{"compound": "Ge", "system": "Ti(Ge) center, neutral", "method": "r2SCAN", "Ti–Ge interatomic distance (4 closest Ge neighbours) [Å]": 2.52, "k_stretch(Ti–Ge) for the 4 nearest Ge atoms [eV/Å²]": 7.5}